| crystal | space group | functional | G-modulus [GPa] | Young's modulus [GPa] |
|---|---|---|---|---|
| hexagonal Hf4SiB7 | P-6m2 | r2SCAN | 198 | 464 |
| monoclinic ordered Cd0.375Zn0.625Br2 | C2 | r2SCAN+rVV10 | 7 | 17 |
| half-Heusler TaCoSn | - | r2SCAN | 96 | 243 |
| trigonal Li2ThP2 | P-3m1 | r2SCAN+rVV10 | 43 | 105 |
| La3NdNi2Ti2O12 | P-1 | r2SCAN+U | 80 | 207 |
| tetragonal Ti3WIr4 | I4/mmm | r2SCAN | 98 | 263 |
| Li2Cu9NiGa4S16 | Pm | r2SCAN | 24 | 66 |
| trigonal Zr9O2N4 | P-3c1 | r2SCAN | 119 | 299 |
| orthorhombic Sc3MgAl7Ge | Pmmm | r2SCAN | 67 | 160 |
| SrMgZnN2 | P3 | r2SCAN | 80 | 193 |
| rhombohedral Li2Ca6Sc4O11 | R-3m | PBEsol | 44 | 115 |
| rhombohedral LiNi6O7 | R-3 | r2SCAN+U | 100 | 254 |
| ErCoB4 | Cmmm | r2SCAN | 185 | 424 |
| monoclinic Pd2Au3 | C2/m | PBEsol | 49 | 136 |
| trigonal HgInSbTe | P3m1 | r2SCAN | 17 | 45 |
| orthorhombic Ba4PbBi5 | Pmmm | r2SCAN+rVV10 | 19 | 48 |
| rhombohedral CsY4BiTe4 | R3m | r2SCAN | 23 | 60 |
| hexagonal Ho3MgBi5 | P63/mcm | r2SCAN | 9 | 25 |
| Sr2CeHfO6 | P21/c | r2SCAN | 68 | 175 |
| La4Ti2W7O27 | P321 | r2SCAN | 101 | 263 |
| orthorhombic Li2Ga3AsTe4 | Cmc21 | r2SCAN+rVV10 | 16 | 41 |
| hexagonal Cu6ZnGe2 | P-62m | r2SCAN | 36 | 99 |
| MgTiV2O8 | P-1 | r2SCAN+U | 46 | 125 |
| TaNbC2 | P63/mmc | r2SCAN | 221 | 541 |
| orthorhombic Ba2Au3Ga5 | Ibam | r2SCAN | 27 | 72 |
| CoNiBe2 | P4/mmm | r2SCAN+rVV10 | 141 | 347 |
| Sc2SbSe | Pmmn | r2SCAN | 48 | 119 |
| tetragonal BiIn3Te2 | I4/mmm | r2SCAN+rVV10 | 24 | 62 |
| cubic CuBe2 | Fd-3m | r2SCAN+rVV10 | 143 | 324 |
| trigonal BeSnTe2 | P3m1 | r2SCAN+rVV10 | 23 | 58 |
| hexagonal La2Zn6Si3 | P-62m | r2SCAN | 62 | 151 |
| tetragonal LaPtAl3 | I4mm | r2SCAN | 49 | 126 |